DFT results

Hf3TaFe4 [#123]
functional: r²SCAN
net spin moment: 0.00 μ_B/atom

Cu2Cr2O7 [#43]
functional: r²SCAN+U
net spin moment: 0.00 μ_B/atom

C22H30CuN4O14S2 [#2]
functional: r²SCAN+rVV10
net spin moment: 0.01 μ_B/atom

SrFeF5 [P21/c]
functional: r²SCAN+U
net spin moment: 0.00 μ_B/atom

Mn6NiRh5 [#71]
functional: r²SCAN
net spin moment: 2.14 μ_B/atom

Tl2OsI2Br4 [#12]
functional: r²SCAN+rVV10
net spin moment: 0.00 μ_B/atom

Nb4VGe3 [#140]
functional: r²SCAN
net spin moment: 0.00 μ_B/atom

Co3Ge [#194]
functional: r²SCAN
net spin moment: 1.09 μ_B/atom

Zr3Au2 [#123]
functional: r²SCAN
net spin moment: 0.06 μ_B/atom

C14H14Cl2CoN4 [#4]
functional: r²SCAN+rVV10
net spin moment: 0.09 μ_B/atom

Co3Pt2 [#43]
functional: r²SCAN
net spin moment: 1.38 μ_B/atom

VPd4Pt4 [#139]
functional: r²SCAN
net spin moment: 0.00 μ_B/atom

ZnFeO(AsO4) [#19]
functional: r²SCAN+U
net spin moment: 0.00 μ_B/atom

AgCu2GeF8 [#2]
functional: r²SCAN+U
net spin moment: 0.08 μ_B/atom

Ag2HfF7 [#15]
functional: r²SCAN
net spin moment: 0.10 μ_B/atom

Cu6CoF12 [#2]
functional: r²SCAN+U
net spin moment: 0.05 μ_B/atom

Mg2GaCr3S8 [R-3m]
functional: r²SCAN
net spin moment: 0.00 μ_B/atom

SrPaMo2O8 [#82]
functional: r²SCAN+U
net spin moment: 0.25 μ_B/atom

Y4AgZn [#123]
functional: r²SCAN
net spin moment: 0.38 μ_B/atom

Ti4CuAlC2 [P-6m2]
functional: r²SCAN
net spin moment: 0.08 μ_B/atom

Ce2H2ICl3 [P3m1]
functional: r²SCAN+rVV10
net spin moment: 0.25 μ_B/atom

(NH4)2Cu(PO3F)2·2H2O [#12]
functional: r²SCAN+rVV10
net spin moment: 0.00 μ_B/atom

CsLuMnSe3 [#63]
functional: r²SCAN+rVV10
net spin moment: 0.00 μ_B/atom

NiMo3S4 [#2]
functional: r²SCAN
net spin moment: 0.00 μ_B/atom